Calculations on ordered ZrS1.25Se0.75 (Pm) with optB88-vdW yield a heat of formation of -1.55 eV per atom.

Calculations on Zr2CuSe4 (Fd-3m) (+0.5% biaxial strain in the (110) plane) with PET-OMAD-S (machine-learned potential) yield a total energy per atom referenced to zero strain of 0.290 meV per atom and a mean biaxial stress (tension positive) of 0.459 GPa.